Q: What does transition-state theory on HSE06-D3(BJ)//r²SCAN+rVV10 give for MoOF4 adsorbed on amorphous Si$_{3}$N$_{4}$, surface groups: 4.3 NH$_{2}$/nm² + 4.3 NH/nm² (cell footprint 1.16 nm², gas pressure set to 10 Pa) (remark: not checked against measurements; an electron probably moves on adsorption; one patch of a glass that a learned potential made; the slab has a lower form)?
A: The log10(equilibrium coverage) of the molecularly adsorbed species at 250 °C, as a fraction of sites and with reactions neglected is 0.0.

Q: What does transition-state theory on r²SCAN+rVV10 give for MoOCl4 adsorbed on a full inhibitor layer of bis(dimethylamino)dimethylsilane (bound by SiMe2(NMe2)2 → SiC4H12N* + C2H6N*; 1.1 per nm²), less one molecule per cell, on TiN(100) (clean surface) (cell footprint 1.78 nm², gas pressure set to 10 Pa) (remark: not checked against measurements; its electronic state is in doubt; with estimated vibrations)?
A: The log10(equilibrium coverage) of the molecularly adsorbed species at 400 °C, as a fraction of sites and with reactions neglected is 0.0.

Task: estimate the transition-state theory on optB88-vdW//r²SCAN+rVV10 result for methoxo(methyl)bis(methylcyclopentadienyl)hafnium adsorbed on a full inhibitor layer of butylphosphonic acid (bound by BuPO3H2 → PC4H10O3* + ½ H2; 5.4 per nm²) on pristine W(110) (cell footprint 1.48 nm², gas pressure set to 10 Pa) (remark: not checked against measurements; with estimated vibrations).
Answer: log10(equilibrium coverage) of the molecularly adsorbed species at 250 °C, as a fraction of sites and with reactions neglected -7.9

Task: estimate the transition-state theory on r²SCAN+rVV10 result for bis(ethylcyclopentadienyl)ruthenium adsorbed on a full inhibitor layer of 3-hexyne (bound by hexyne → C6H9* + ½ H2; 2.7 per nm²), less one molecule per cell, on pristine Cu(111) (cell footprint 1.48 nm², gas pressure set to 10 Pa) (remark: not checked against measurements; with estimated vibrations).
Answer: log10(equilibrium coverage) of the molecularly adsorbed species at 250 °C, as a fraction of sites and with reactions neglected -5.2

Q: What does transition-state theory on optB88-vdW//r²SCAN+rVV10 give for MoCl5 adsorbed on a full inhibitor layer of 1,3-diisopropylimidazol-2-ylidene (bound by IiPr + H* → C9H17N2*; 0.7 per nm²) on a-SiO$_{2}$ (4.1 OH/nm²) (cell footprint 1.45 nm², gas pressure set to 10 Pa) (remark: not checked against measurements; one patch of a glass that a learned potential made; the slab has a lower form; with estimated vibrations)?
A: The log10(equilibrium coverage) of the molecularly adsorbed species at 400 °C, as a fraction of sites and with reactions neglected is 0.0.

Task: estimate the transition-state theory on ωB97M-V//r²SCAN+rVV10 result for benzoic acid adsorbed on amorphous HfO2 with 6.7 OH per nm² (1.19 nm² cell, gas at 10 Pa) (remark: not checked against measurements; one patch of a glass that a learned potential made).
Answer: log10(equilibrium coverage) of the molecularly adsorbed species at 250 °C, as a fraction of sites and with reactions neglected 0.0

Task: estimate the transition-state theory on HSE06-D3(BJ)//r²SCAN+rVV10 result for tricarbonyl(trimethylenemethane)ruthenium adsorbed on a full inhibitor layer of aniline (bound by aniline + OH* → C6H6N* + H2O; 4.5 per nm²) on amorphous Al2O3 with 7.2 OH per nm² (1.11 nm² cell, gas at 10 Pa) (remark: not checked against measurements; one patch of a glass that a learned potential made; the slab has a lower form; with estimated vibrations).
Answer: log10(equilibrium coverage) of the molecularly adsorbed species at 250 °C, as a fraction of sites and with reactions neglected -9.6

Q: What does transition-state theory on HSE06-D3(BJ)//r²SCAN+rVV10 give for HfCl4 adsorbed on a full inhibitor layer of (dimethylamino)trimethylsilane (bound by SiMe3(NMe2) + H* → SiC3H9* + C2H7N; 2.7 per nm²), less one molecule per cell, on model native oxide of W: a-WO$_{3}$, 4.1 OH nm⁻² (cell footprint 1.46 nm², gas pressure set to 10 Pa) (remark: not checked against measurements; one patch of a glass that a learned potential made; with estimated vibrations)?
A: The log10(equilibrium coverage) of the molecularly adsorbed species at 250 °C, as a fraction of sites and with reactions neglected is -1.8.

Q: What does transition-state theory on optB88-vdW//r²SCAN+rVV10 give for bis(tert-butylimido)bis(dimethylamido)molybdenum adsorbed on a full inhibitor layer of 3-hexyne (bound by hexyne → C6H9* + ½ H2; 3.3 per nm²) on pristine Mo(110) (cell footprint 1.54 nm², gas pressure set to 10 Pa) (remark: not checked against measurements; its electronic state is in doubt; with estimated vibrations)?
A: The log10(equilibrium coverage) of the molecularly adsorbed species at 250 °C, as a fraction of sites and with reactions neglected is -7.1.

Task: estimate the transition-state theory on rev-vdW-DF2//r²SCAN+rVV10 result for acetylacetone (enol) adsorbed on a-Ta$_{2}$O$_{5}$ (4.7 OH/nm²) (cell footprint 1.27 nm², gas pressure set to 10 Pa) (remark: not checked against measurements; one patch of a glass that a learned potential made; the slab has a lower form).
Answer: log10(equilibrium coverage) of the molecularly adsorbed species at 250 °C, as a fraction of sites and with reactions neglected -4.3

Task: estimate the transition-state theory on rev-vdW-DF2//r²SCAN+rVV10 result for tetrakis(ethylmethylamido)hafnium adsorbed on a full inhibitor layer of bis(dimethylamino)dimethylsilane (bound by SiMe2(NMe2)2 → SiC6H17N2* + ½ H2; 1.9 per nm²) on pristine Ru(0001) (cell footprint 1.57 nm², gas pressure set to 10 Pa) (remark: not checked against measurements; with estimated vibrations).
Answer: log10(equilibrium coverage) of the molecularly adsorbed species at 250 °C, as a fraction of sites and with reactions neglected -10.9

Q: What does transition-state theory on r²SCAN+rVV10 give for TiCl4 adsorbed on a full inhibitor layer of bis(dimethylamino)dimethylsilane (bound by SiMe2(NMe2)2 + H* → SiC4H12N* + C2H7N; 2.0 per nm²) on a-TiO$_{2}$ (4.1 OH/nm²) (cell footprint 1.46 nm², gas pressure set to 10 Pa) (remark: not checked against measurements; one patch of a glass that a learned potential made; with estimated vibrations)?
A: The log10(equilibrium coverage) of the molecularly adsorbed species at 250 °C, as a fraction of sites and with reactions neglected is -7.4.

Task: estimate the transition-state theory on optB88-vdW//r²SCAN+rVV10 result for butanal adsorbed on clean C54-TiSi$_{2}$(001) (cell footprint 1.57 nm², gas pressure set to 10 Pa) (remark: not checked against measurements; the adsorbed molecule has a nearly broken bond; the slab has a lower form).
Answer: log10(equilibrium coverage) of the molecularly adsorbed species at 250 °C, as a fraction of sites and with reactions neglected 0.0